Mo(110)-(2×1) with 0.5 ML of O in threefold hollow sites, N atom (bonded to H and 2 C) of intact adsorbed imidazole, coverage 0.89 × 10¹⁴ cm⁻² by RPBE ΔSCF on r2SCAN+rVV10 geometries (remark: its lab check passed, but had no case like this; at best metastable, as a reacted form is lower) => N 1s core-level binding energy (CLBE, Fermi-level reference, aligned to one measured peak) 401.19 eV
β-Si3N4(0001) with 6.0 NH2 and 6.0 NH per nm², N atom (in C2H11AlHfN3; bonded to 2 H and Hf; accepting an H bond from N) of the adsorbed product of the step Hf-N-H* + AlMe3 → Hf-N-AlMe2* + CH4 (earlier: HfCl4 binds at N-H and loses Cl as HCl, then NH3 replaces the grafted group's Cl with NH2, releasing HCl (three times)), coverage 0.67 per nm² by r2SCAN ΔSCF on r2SCAN+rVV10 geometries (remark: its lab check passed, but had no case like this; the product may have lower forms) => N 1s BE (vs. E$_{vac}$ of the adsorbate-free surface, one-point calibration to experiment) 400.69 eV, N 1s CLS relative to the substrate component 0.27 eV, initial-state contribution to the N 1s core-level shift relative to the substrate peak -0.49 eV, final-state (screening) contribution to the N 1s binding energy shift from the substrate line 0.76 eV
bare Si(100) in the p(2×2) buckled-dimer reconstruction, N atom (in C9H17HfN2; bonded to 2 C and Hf) of the adsorbed product of the step HfCp(NMe2)3 → Hf(C5H5)(NMe2)2* + NMe2*, coverage 0.85 × 10¹⁴ cm⁻² by r2SCAN ΔSCF on r2SCAN+rVV10 geometries (remark: its lab check passed, but had no case like this; the product may have lower forms) => N 1s BE (vs. E$_{vac}$ of the adsorbate-free surface, one-point calibration to experiment) 403.49 eV
bare TiN(100), surface N atom (bonded to H and 5 Ti; level with the adsorbate-free surface's top heavy atom) beside reacted CF3COOH (split into C2F3O2 (on Ti) and H (on N)), coverage 0.86 per nm² by RPBE ΔSCF on r2SCAN+rVV10 geometries (remark: its lab check passed, but had no case like this; other products may be lower) => N 1s core-level binding energy (CLBE, Fermi-level reference, aligned to one measured peak) 397.65 eV, N 1s CLS relative to the substrate component 0.43 eV
hydroxylated monoclinic HfO2(-111), with 2.3 terminal OH and 2.3 bridging OH per nm², N atom (in C4H11HfN2; bonded to 2 C and Hf, and to Hf of the surface; N-C 1.46 to 1.48 Å, N-Hf 2.15 Å, N-surface Hf 2.27 Å) of the adsorbed product of the step O-Hf(NMe2)3* → O-Hf(NMe2)(NMeCH2)* + HNMe2 (earlier: Hf(NMe2)4 binds at O-H and loses NMe2 as HNMe2), coverage 0.76 per nm² by HSE06 ΔSCF on r2SCAN+rVV10 geometries (remark: its lab check passed, but had no case like this; the product may have lower forms) => N 1s BE (vs. E$_{vac}$ of the adsorbate-free surface, one-point calibration to experiment) 402.93 eV
dried amorphous SiO2, with strained, exposed Si and 1.4 free OH per nm², N atom (bonded to 2 C, and to Si of the surface) of intact adsorbed 1,2,4-triazole, coverage 0.69 per nm² by HSE06 ΔSCF on r2SCAN+rVV10 geometries (remark: its lab check passed, but had no case like this; one small patch, and a learned potential made the glass; the surface is metastable, as it has a lower form) => N 1s BE (vs. E$_{vac}$ of the adsorbate-free surface, one-point calibration to experiment) 407.43 eV
clean RuAl(110), N atom (in C8H24N4Ta; bonded to 2 C and Ta, and to Ru of the surface; one of 2 alike) of reacted Ta(NMe2)5 (split into C8H24N4Ta (on Al and Ru), C2H5N (on Al and Ru) and H (on Ru)), coverage 1.00 × 10¹⁴ cm⁻² by r2SCAN ΔSCF on r2SCAN+rVV10 geometries (remark: its lab check passed, but had no case like this; other products may be lower) => N 1s core-level binding energy (CLBE, Fermi-level reference, aligned to one measured peak) 398.50 eV
gaseous tris(dimethylamido)(isopropyl)tin (Sn(iPr)(NMe2)3), N atom (bonded to 2 C and Sn; one of 3 alike), gas phase, single molecule by RPBE ΔSCF on r2SCAN+rVV10 geometries => vacuum-referenced N 1s core-level binding energy calibrated against one experimental peak 403.10 eV, N 1s XPS peak shift in binding energy, referenced to N with 3 bonded H neighbours in NH$_3$ vapour -2.42 eV